chalcopyrite GaAlP2 | r2SCAN | effective mass of electrons in the (001) plane 0.37 m_0 | m_e* along c 0.40 m_0
Eu2GeO4(CO3) (space group P-1) | r2SCAN | Ge 4p orbital occupancy per atom 1.0 | band center ε_4p − E_VBM of occupied Ge states -4.11 eV | C 2p orbital occupancy per atom 1.4 | band center ε_2p − E_VBM of occupied C states -6.06 eV | O 2p orbital occupancy per atom 4.8 | band center ε_2p − E_VBM of occupied O states -2.70 eV
monoclinic SrAu2In3 (space group C2/m, monoclinic) | r2SCAN | Au 5d orbital occupancy per atom 9.6 | occupied Au 5d band centre relative to E_F -4.88 eV | In 5s orbital occupancy per atom 1.3 | occupied In 5s band centre relative to E_F -5.55 eV | In 5p orbital occupancy per atom 2.3 | occupied In 5p band centre relative to E_F -3.15 eV
cubic thallium magnesium trifluoride (TlMgF3) (space group Pm-3m, cubic) | r2SCAN | m_e* 0.44 m_0
monoclinic C13H10ClNO (space group P21, monoclinic) | r²SCAN+rVV10 | E_form -0.1 eV/atom
Pd3PtAg3 (space group R-3) | r2SCAN | nearest-neighbour bond length d(Pd–Pt) 2.76 Å | nearest-neighbour bond length d(Pd–Ag) 2.77 Å
cubic YIr4In (space group F-43m, cubic) | r2SCAN | real part of the dielectric function at 633 nm -9.4 | optical dielectric constant (imaginary part, 633 nm) 52
monoclinic K2MgZrSe4 (space group P2/m, monoclinic) | r²SCAN+rVV10 | density of states effective mass for electrons 1.2 m_0 | effective density of states in the conduction band at room temperature 3.3e+19 cm⁻³ | energy separation to the next conduction band 1.05 eV | hole mass 0.90 m_0 | hole density-of-states effective mass 2.1 m_0 | 300 K effective density of valence-band states N_V 7.9e+19 cm⁻³